| Crystal | Space group | System | Method | Remark | Result |
|---|---|---|---|---|---|
| carbon diselenide (CSe$_{2}$) | P4$_{2}$/mnm | - | HSE06+D3 | - | softest optical mode frequency at q = 0 (negative if unstable) 19.03 cm-1 |
| tetragonal Cs2US4 | #139 | - | r2SCAN+D4 | without LO-TO splitting | highest phonon wavenumber at q = 0 (without LO–TO splitting) 353 cm-1 |
| monoclinic TiFeSe2F2 | #6 | - | rev-vdW-DF2 | - | mass per unit volume 4.835 g cm⁻³; mean nearest-neighbour distance 2.196 Å; unit-cell parameter a 5.146 Å; b-axis length 3.392 Å; lattice constant c 6.167 Å; β angle of the conventional unit cell 107.1 ° |
| CoIn$_{2}$ | Fddd | under uniaxial strain of +1.5% in the [001] direction | r2SCAN | - | strain energy per atom 1.770 meV/atom; axial stress under uniaxial loading (tensile positive) 2.163 GPa |
| In$_{5}$As$_{4}$Sb | R$\bar{3}$m | - | LDA | doubtful: it includes the strain energy of another functional's geometry | formation energy per atom -0.1 eV/atom |
| Sc$_{5}$SiTe$_{4}$ | I4/m | (001) plane strained biaxially by +3% | PET-OMAD-S (machine-learned potential) | - | strain energy per atom 20.59 meV/atom; average in-plane normal stress (+ tensile, − compressive) 4.239 GPa |
| HfAg | P4/nmm | +2.25% shear strain between [100] and [001] | HSE06 | - | density of electronic states g(E) within roughly 0.2 eV on either side of the Fermi level 0.410 states/eV per atom; mean Fermi speed 5.735 10⁵ m/s |
| Ac$_{2}$SeTeCl$_{2}$ | P$\bar{3}$m1 | - | HSE06 | - | mass per unit volume 6.878 g cm⁻³; mean nearest-neighbour distance 3.105 Å; unit-cell parameter a 5.026 Å; lattice constant c 8.073 Å; average Cl-site bond length (3 nearest neighbors) 2.905 Å |
| Pt3Si | C2/m | -1% biaxial strain in the (100) plane | r2SCAN | - | longest Si–neighbour distance in the first coordination sphere 2.532 Å; relative change in the (100) interplanar spacing 1.154 % |
| Ti$_{4}$IrCo | P4/mmm | - | r2SCAN | - | theoretical electronic band gap 0.0 eV |
| Ni$_{2}$In | Cmcm | under uniaxial strain of +3% in the [100] direction | LDA | - | density of electronic states g(E) within roughly 0.2 eV on either side of the Fermi level 0.714 states/eV per atom |
| KCo$_{2}$S$_{2}$ | I4/mmm | - | LDA | doubtful: the result may owe much to the strain of another method's geometry | magnetic moment per atom 0.9 μB/atom |
| TaIr3Al2 | P4/mmm | - | optB86b-vdW | doubtful: it includes the strain energy of another functional's geometry | formation energy per atom -0.9 eV/atom |
| CdGa$_{2}$GeAs$_{4}$ | I$\bar{4}$2m | same cell size and shape as CdGa$_{2}$SnAs$_{4}$ | r2SCAN | - | mean nearest-neighbour distance 2.520 Å; average Ge-site bond length (4 nearest neighbors) 2.489 Å |
| HfAl3C3Si | R3m | - | HSE06 | - | average volume per atom 12 Å3/atom |
| rubidium hexafluorotantalate(V) (RbTaF$_{6}$) | Cmme | at 2.5 GPa | HSE06@PBE | - | theoretical lowest direct bandgap 6.927 eV |
| Ta3WTi2C6 | P-3m1 | - | optB86b-vdW | - | density of electronic states g(E) within roughly 0.4 eV on either side of the Fermi level 0.335 states/eV per atom |
| WSe$_{3}$O$_{12}$ | C2 | under uniaxial strain of -2% in the [001] direction | PET-MAD-S 1.6 (machine-learned potential) | - | strain energy per atom 3.388 meV/atom; axial stress under uniaxial loading (tensile positive) -5.589 GPa |
| GaNF | C2/m | - | optB86b-vdW | - | electron band mass 1.60 mₑ |
| SrIr$_{3}$In$_{2}$ | P6/mmm | - | r2SCAN | - | theoretical electronic band gap 0.0 eV |
| Ni$_{2}$Co$_{3}$In$_{3}$ | P$\bar{6}$2m | same cell size and shape as Pd$_{2}$Co$_{3}$In$_{3}$ | r2SCAN | - | mean nearest-neighbour distance 2.599 Å; average Ni-site bond length (9 nearest neighbors) 2.692 Å |
| C10H8N2S2 | P21/c | at 1 GPa | HISS | - | theoretical electronic band gap 3.9 eV |
| Mn$_{4}$AuC$_{2}$As | P$\bar{6}$m2 | - | r2SCAN | - | C33 188.7 GPa; C44 79.37 GPa; highest spin magnetic moment among all atomic sites 2.734 Bohr magnetons; Poisson's ratio from the Hill-averaged bulk and shear moduli 0.275; polycrystalline longitudinal elastic wave velocity v$_{l}$ 5.113 km s⁻¹; transverse elastic wave velocity in the polycrystal 2.849 km s⁻¹ |
| C7H8S | P21 | at 4 GPa | rVV10 | - | average volume per atom 8 Å3/atom |